Simulation summary

Task: estimate the transition-state theory on RPBE with r2SCAN+rVV10's prefactor result for a single Cu adatom at an Ag-substituted B-type step of Cu(111), with every second edge atom replaced by Ag (remark: the same calculation in r2SCAN+rVV10 missed its lab check on barriers; the adatom is metastable, as it's lower once it enters or rearranges the surface; the added element's arrangement is assumed).
Answer: rate constant k(25 °C) per path for hops along the step's lower edge 36000 s⁻¹, rate constant k(100 °C) per path for hops along the step's lower edge 1.4e+06 s⁻¹, rate constant k(250 °C) per path for hops along the step's lower edge 8.5e+07 s⁻¹ and rate constant k(400 °C) per path for hops along the step's lower edge 8.4e+08 s⁻¹